Simulation summary

1. Mg7Al [I4/mmm], V_Mg^{0} center (next to 12 Mg), 40-atom simulation cell, Al-rich chemical potentials: HSE06 (remark: doubtful: it includes the strain energy of another functional's geometry) formation energy 0.7 eV
2. Pb2Sn2Se3Te [Pmmm], V_Te^{0} center, relative to the pure elements, supercell of 32 atoms: PBEsol formation energy 1.8 eV
3. ScTi3 [P6_3/mmc], Ti_i^{0} center, 24-atom simulation cell, Ti-rich chemical potentials: r2SCAN formation energy 2.3 eV
4. Au3SnSb2 [I4/mmm], Sb_Au^{0} center (next to 5 Sb and 1 Sn), relative to the pure elements, supercell of 30 atoms: r2SCAN formation energy 0.3 eV
5. Nb3Mo5 [Im-3m], V_Mo^{0} center (next to 2 Mo and 6 Nb), 32-atom simulation cell, Nb-rich chemical potentials: LDA (remark: doubtful: it includes the strain energy of another functional's geometry) formation energy 3.5 eV
6. GaSb [R-3m], neutral Ga-on-Sb antisite, 28-atom cell, Ga-rich: LDA (remark: doubtful: it includes the strain energy of another functional's geometry) formation energy 0.9 eV
7. Li2BaMnV2O8 [P-3], neutral Li vacancy, 42-atom cell, from the pure elements: LDA (remark: doubtful: it includes the strain energy of another functional's geometry) formation energy 3.1 eV
8. BaCaBiBr [R-3m], neutral Ca-on-Bi antisite, 32-atom cell, from the pure elements: MACE-MPA-0 (machine-learned potential) formation energy 4.5 eV
9. La4AsTe3 [R-3m], V_Te^{0} center (site 2 of 2), relative to the pure elements, supercell of 32 atoms: r2SCAN+SOC (remark: doubtful: it includes the strain energy of another functional's geometry) formation energy 4.4 eV
10. Ti2NAs [P6_3/mmc], V_As^{0} center, relative to the pure elements, supercell of 32 atoms: r2SCAN+SOC (remark: doubtful: it includes the strain energy of another functional's geometry) formation energy 2.5 eV
11. Sr2AgGa3Ge4 [P-4m2], V_Ga^{0} center (5-fold site), relative to the pure elements, supercell of 30 atoms: r2SCAN (remark: doubtful) formation energy 0.7 eV
12. Ba8La [I4/mmm], V_Ba^{0} center (next to 11 Ba and 1 La), 27-atom simulation cell, La-rich chemical potentials: WC (remark: doubtful: it includes the strain energy of another functional's geometry) formation energy 2.2 eV
13. ScZrIrAg [F-43m], V_Ir^{0} center, relative to the pure elements, supercell of 32 atoms: MACE-MPA-0 (machine-learned potential) formation energy 2.9 eV
14. Sc4RuInGa2 [R-3m], V_Ru^{0} center, relative to the pure elements, supercell of 32 atoms: HSE06 (remark: doubtful: it includes the strain energy of another functional's geometry) formation energy 1.7 eV
15. WMo3Fe8 [P3m1], neutral Mo vacancy (next to 12 Fe, 3 Mo and 1 W), 36-atom cell, from the pure elements: PET-OMat-S (machine-learned potential) formation energy 3.2 eV
16. V9W4 [R-3m], v_W^{0} center (16-fold site), 52-atom simulation cell, V-rich chemical potentials: LDA (remark: doubtful: it includes the strain energy of another functional's geometry) formation energy 6.0 eV